Computed values

r²SCAN gives substitutional Ga on the Cu site in amorphous Cu50Zr50 (mean across local environments, one per site) (remark: not checked against measurements; a learned potential made the glass; some hops end in hardly any well; only 1 site gave a value; sites were chosen for an easy hop of the host's atom) a barrier to hop into a neighbouring Cu vacancy of 0.29 eV. RPBE on r2SCAN geometries predicts that substitutional Mo on the Cu site in amorphous Cu50Zr50 (mean across local environments, one per site) (remark: not checked against measurements; a learned potential made the glass; some hops end in hardly any well; only 1 site gave a value; sites were chosen for an easy hop of the host's atom) has a barrier to hop into a neighbouring Cu vacancy of 0.30 eV.